We ran transition-state theory on r²SCAN+rVV10 on the reaction [C6H6N]* + GaCl3 → Cl* + [C6H6N]GaCl2 at a full inhibitor layer of aniline (bound by aniline + OH* → C6H6N* + H2O; 4.2 per nm²) on OH-terminated amorphous HfO2 (6.7 OH nm⁻²) (1.19 nm² surface unit cell, gas-phase pressure of 10 Pa) (remark: not checked against measurements; from a constrained structure, not a true saddle; in the adsorbed product the ligand only bridges to the surface; one patch of a glass that a learned potential made; the top may be a constrained point on the way into the layer; with estimated vibrations) and found that its log10 of the net turnover frequency in s⁻¹ at 150 °C, neglecting competing reactions is -0.3, its log10 of the net turnover frequency in s⁻¹ at 250 °C, neglecting competing reactions is -0.4 and its log10 of the net turnover frequency in s⁻¹ at 350 °C, neglecting competing reactions is -0.5.

When the reaction [C4H7O]* + HfCp2Me2 → Me* + [C4H7O]Hf(C5H5)2Me* (HfCp2Me2 = bis(cyclopentadienyl)dimethylhafnium) at a full inhibitor layer of butanal (bound by butanal → C4H7O* + ½ H2; 3.8 per nm²), less one molecule per cell, on bare Ru(0001) (1.57 nm² cell, gas at 10 Pa) is calculated with transition-state theory on rev-vdW-DF2//r²SCAN+rVV10 (remark: not checked against measurements; from a constrained structure, not a true saddle; the product can fall back, so it assumes a further step that takes 1 s; with estimated vibrations), the log10 of the net turnover frequency in s⁻¹ at 150 °C, neglecting competing reactions is 4.0, the log10 of the net turnover frequency in s⁻¹ at 250 °C, neglecting competing reactions is 1.3 and the log10 of the net turnover frequency in s⁻¹ at 350 °C, neglecting competing reactions is -1.3.

When the reaction C3H9Si* → CH3* + C2H6Si* at a full inhibitor layer of chlorotrimethylsilane (bound by SiMe3Cl → SiC3H9* + Cl*; 2.0 per nm²) on bare (110) face of molybdenum (surface cell area 1.54 nm²) is calculated with transition-state theory on r²SCAN+rVV10 (remark: this method missed its lab check on layers' densities and losses; faster ways of decomposing weren't searched; the product can fall back, so it assumes a further step that takes 1 s; the products may lie far above their lowest places; with estimated vibrations), the log10 of the net turnover frequency in s⁻¹ at 150 °C, neglecting competing reactions is -0.7, the log10 of the net turnover frequency in s⁻¹ at 250 °C, neglecting competing reactions is -0.7, the log10 of the net turnover frequency in s⁻¹ at 350 °C, neglecting competing reactions is -0.6 and the log10 of the net turnover frequency in s⁻¹ at 450 °C, neglecting competing reactions is -0.6.

We ran transition-state theory on r²SCAN+rVV10 on the reaction WF6 → WF5* + F* at a full inhibitor layer of aniline (bound by aniline → C6H6N* + ½ H2; 2.7 per nm²) on bare W(110) (1.48 nm² cell, gas at 10 Pa) (remark: not checked against measurements; from a constrained structure, not a true saddle; the adsorbed precursor is ionized, so this holds only at about one per cell; the inhibitors move aside, over an unknown barrier; the product can fall back, so it assumes a further step that takes 1 s; the top may be a constrained point on the way into the layer; with estimated vibrations) and found that its log10 of the net turnover frequency in s⁻¹ at 250 °C, neglecting competing reactions is -4.7, its log10 of the net turnover frequency in s⁻¹ at 400 °C, neglecting competing reactions is -6.5 and its log10 of the net turnover frequency in s⁻¹ at 550 °C, neglecting competing reactions is -7.6.

When the reaction Hf(NMe2)4 → C8H23HfN4* + H* (by C-H scission; Hf(NMe2)4 = tetrakis(dimethylamido)hafnium) on bare C54 TiSi2(001) surface (1.57 nm² surface unit cell, gas-phase pressure of 10 Pa) is calculated with transition-state theory on r²SCAN+rVV10 (remark: this method missed its lab check on sticking probabilities; assumes that the H is carried off; the slab has a lower form), the log10 of the net turnover frequency in s⁻¹ at 150 °C, neglecting competing reactions is 2.5 and the log10 of the net turnover frequency in s⁻¹ at 250 °C, neglecting competing reactions is 3.9.

When the reaction O-H* + Ru(EtCp)2 → O-Ru(EtCp)* + EtCpH (Ru(EtCp)2 = bis(ethylcyclopentadienyl)ruthenium) at a full inhibitor layer of (tert-butyl)(dimethylamino)dimethylsilane (bound by SiMe2(tBu)(NMe2) + H* → SiC6H15* + C2H7N; 2.1 per nm²), less one molecule per cell, on amorphous SiO2 with 4.1 OH per nm² (1.45 nm² cell, gas at 10 Pa) is calculated with transition-state theory on HSE06-D3(BJ)//r²SCAN+rVV10 (remark: not checked against measurements; a higher saddle may lie on the way; an unconfirmed saddle; one patch of a glass that a learned potential made; the slab has a lower form; with estimated vibrations), the log10 of the net turnover frequency in s⁻¹ at 150 °C, neglecting competing reactions is -25.6, the log10 of the net turnover frequency in s⁻¹ at 250 °C, neglecting competing reactions is -21.3 and the log10 of the net turnover frequency in s⁻¹ at 350 °C, neglecting competing reactions is -18.4.

When the reaction Mo(NMe2)4 → C8H23MoN4* + H* (by C-H scission; Mo(NMe2)4 = tetrakis(dimethylamido)molybdenum) on model Ru native oxide: disordered RuO2 overlayer on Ru(0001), 3.8 OH per nm² (1.57 nm² surface unit cell, gas-phase pressure of 10 Pa) is calculated with transition-state theory on r²SCAN+rVV10 (remark: this method missed its lab check on sticking probabilities; a structure isn't fully relaxed; includes a change of the surface's moments; includes a rearrangement of the surface; one patch of a glass that a learned potential made; the product can fall back, so it assumes a further step that takes 1 s; with estimated vibrations), the log10 of the net turnover frequency in s⁻¹ at 150 °C, neglecting competing reactions is -2.8, the log10 of the net turnover frequency in s⁻¹ at 250 °C, neglecting competing reactions is -2.2, the log10 of the net turnover frequency in s⁻¹ at 350 °C, neglecting competing reactions is -1.9 and the log10 of the net turnover frequency in s⁻¹ at 450 °C, neglecting competing reactions is -1.6.

We ran transition-state theory on HSE06-D3(BJ)//r²SCAN+rVV10 on the reaction Mo(NtBu)2(NMe2)* + H2 → MoH(NtBu)2* + HNMe2 (with further changes of bonds) on a-TiO2 with chemisorbed Mo(NtBu)2(NMe2) (OH: 4.1 nm⁻², bound through O, formed from Mo(NtBu)2(NMe2)2 + O-H* with HNMe2 released) (1.46 nm² surface unit cell, gas-phase pressure of 10 Pa) (remark: not checked against measurements; one patch of a glass that a learned potential made; other bonds change too; the precursor's own reaction is doubtful) and found that its log10 of the net turnover frequency in s⁻¹ at 150 °C, neglecting competing reactions is -0.6, its log10 of the net turnover frequency in s⁻¹ at 250 °C, neglecting competing reactions is -0.1, its log10 of the net turnover frequency in s⁻¹ at 350 °C, neglecting competing reactions is 0.2 and its log10 of the net turnover frequency in s⁻¹ at 450 °C, neglecting competing reactions is 0.4.

When the reaction O-[C3H9Si]* + Ru(EtCp)2 → O-Ru(EtCp)* + [C3H9Si]EtCp (Ru(EtCp)2 = bis(ethylcyclopentadienyl)ruthenium) at a full inhibitor layer of (dimethylamino)trimethylsilane (bound by SiMe3(NMe2) + H* → SiC3H9* + C2H7N; 2.8 per nm²), less one molecule per cell, on native oxide of Co metal (wurtzite CoO(0001) model, 5.7 bridging OH groups per nm²) (1.40 nm² surface unit cell, gas-phase pressure of 10 Pa) is calculated with transition-state theory on r²SCAN+rVV10 (remark: not checked against measurements; a higher saddle may lie on the way; from a constrained structure, not a true saddle; with estimated vibrations), the log10 of the net turnover frequency in s⁻¹ at 150 °C, neglecting competing reactions is -39.8, the log10 of the net turnover frequency in s⁻¹ at 250 °C, neglecting competing reactions is -32.5 and the log10 of the net turnover frequency in s⁻¹ at 350 °C, neglecting competing reactions is -27.6.

When the reaction Ru(cymene)(chd) → C16H21Ru* + H* (by C-H scission; Ru(cymene)(chd) = (1,3-cyclohexadiene)(p-cymene)ruthenium) on O-covered TiN(111) (1 ML O in the sites the next N layer would occupy), 1/3 of the O carrying H (0.93 nm² surface unit cell, gas-phase pressure of 10 Pa) is calculated with transition-state theory on optB88-vdW//r²SCAN+rVV10 (remark: r2SCAN+rVV10 missed its lab check on sticking probabilities; crowded by its periodic images; the product can fall back, so it assumes a further step that takes 1 s; with estimated vibrations), the log10 of the net turnover frequency in s⁻¹ at 150 °C, neglecting competing reactions is -24.5, the log10 of the net turnover frequency in s⁻¹ at 250 °C, neglecting competing reactions is -20.7, the log10 of the net turnover frequency in s⁻¹ at 350 °C, neglecting competing reactions is -19.7 and the log10 of the net turnover frequency in s⁻¹ at 450 °C, neglecting competing reactions is -19.1.

When the reaction AlHMe2 → AlMe2* + H* (AlHMe2 = hydridodimethylaluminium) at a full inhibitor layer of aniline (bound by aniline → C6H6N* + ½ H2; 5.4 per nm²), less one molecule per cell, on bare (111) face of copper (1.48 nm² surface unit cell, gas-phase pressure of 10 Pa) is calculated with transition-state theory on rev-vdW-DF2//r²SCAN+rVV10 (remark: not checked against measurements; assumes that the H is carried off; with estimated vibrations), the log10 of the net turnover frequency in s⁻¹ at 150 °C, neglecting competing reactions is 4.5, the log10 of the net turnover frequency in s⁻¹ at 250 °C, neglecting competing reactions is 4.5 and the log10 of the net turnover frequency in s⁻¹ at 350 °C, neglecting competing reactions is 4.4.

We ran transition-state theory on optB88-vdW//r²SCAN+rVV10 on the reaction O-H* + HfCl4 → O-HfCl3* + HCl at a full inhibitor layer of (dimethylamino)trimethylsilane (bound by SiMe3(NMe2) + H* → SiC3H9* + C2H7N; 2.3 per nm²) on hydroxylated rutile SnO2(110), with 4.7 terminal OH and 4.7 bridging OH per nm² (1.29 nm² cell, gas at 10 Pa) (remark: not checked against measurements; from a constrained structure, not a true saddle; sensitive to the slab's thickness; with estimated vibrations) and found that its log10 of the net turnover frequency in s⁻¹ at 150 °C, neglecting competing reactions is -18.6, its log10 of the net turnover frequency in s⁻¹ at 250 °C, neglecting competing reactions is -15.2 and its log10 of the net turnover frequency in s⁻¹ at 350 °C, neglecting competing reactions is -12.9.